Task: estimate the r2SCAN result for Sn2TaZrO6 in R3m.
Answer: density of states within about 0.2 eV of the Fermi level 0.490 states/eV per atom